r2SCAN-D4//ωB97X-D3(BJ) run on Br atom elimination from SbBr2(NH2) upon gas-phase electron capture to leave the SbBr(NH2)⁻ anion (remark: not checked against measurements) finished: thermochemical threshold energy at 0 K = 1.50 eV